Calculated properties

Crystal	Space group	System	Theory	Co–S nearest-neighbour bond length for charge +2 [Å]	Co–Zn nearest-neighbour bond length for charge +1 [Å]
S3SeZn4	P-43m, #215	Co_i, ordered alloy	HSE06 hybrid DFT	2.32	2.56